Relaxed structures from a DFT study of a free-standing (110) film of 8 cation layers cut from polar orthorhombic (Pca21) HfO2; polar axis c, at -3% biaxial strain, bare

They can include metastable forms, forms that only their symmetry keeps from distorting, and reference structures, such as a clean host or a free molecule. Many lattices were held, and may come from another functional. Learned potentials proposed many of the starting structures, and made any amorphous part.

A film (16 Hf and 32 O atoms), relaxed in r2SCAN+rVV10:
48
Lattice="4.887 0 0 0 7.0246 0 0 0 29.3" pbc="T T F"
O 1.873 1.398 6.998
O 4.811 4.778 7.683
O 2.276 5.18 7.816
Hf 1.152 3.119 7.913
Hf 1.126 6.856 7.978
O 4.724 1.565 8.232
O 2.603 3.003 9.22
Hf 3.567 4.934 9.307
O 2.357 0.139 9.611
O 4.835 6.546 9.796
Hf 3.839 1.55 9.998
O 0.068 3.445 10.069
O 2.359 4.91 11.035
Hf 1.403 6.743 11.46
O 0.093 1.365 11.732
O 2.518 1.895 11.693
Hf 1.149 3.465 11.852
O 0.191 5.317 12.272
O 2.657 6.719 13.042
Hf 3.587 1.611 13.447
O 2.493 3.744 13.613
O 0.06 3.18 13.675
Hf 3.869 5.282 13.895
O 4.802 0.16 14.262
O 2.357 1.557 15.032
Hf 1.425 3.459 15.401
O 2.503 5.56 15.621
O 0.05 4.999 15.682
Hf 1.143 0.106 15.848
O 0.214 2.023 16.254
O 2.635 3.423 17.023
Hf 3.592 5.277 17.442
O 2.536 0.356 17.562
O 0.075 6.846 17.603
Hf 3.848 1.999 17.837
O 4.803 3.832 18.261
O 2.509 5.296 19.222
Hf 1.396 0.166 19.296
O 2.392 2.196 19.501
O 4.801 1.578 19.686
Hf 1.125 3.808 19.988
O 0.159 5.739 20.075
O 2.283 0.151 21.061
Hf 3.57 1.888 21.318
Hf 3.599 5.626 21.386
O 4.724 3.56 21.482
O 2.371 3.967 21.612
O 4.316 0.321 22.302
